DFT results

Q: What does HSE06 give for LiLu₂CuSe₄ in P2₁/m?
A: The calculated Eg is 2.4 eV.

Task: estimate the r²SCAN+U result for Li₂MoF₆ in P2₁/c.
Answer: calculated Eg 2.0 eV

Q: What does r2SCAN give for Cs₂VOCl₅ in I4mm?
A: The calculated Eg is 0.9 eV.

Task: estimate the r2SCAN result for Li₂CaTe₂ in P3̄m1.
Answer: calculated Eg 2.8 eV

Q: What does r²SCAN+rVV10 give for Sc₄BCl₆ in Pbam?
A: The calculated Eg is 0.0 eV.

Task: estimate the HSE06 result for Cs2ZnSiTe4 in Imm2.
Answer: calculated Eg 1.8 eV

Q: What does r²SCAN+rVV10 give for In₂Te₂S in Cc?
A: The calculated Eg is 1.5 eV.

Q: What does HSE06 give for AlSnSbO6 in P312?
A: The calculated Eg is 3.2 eV.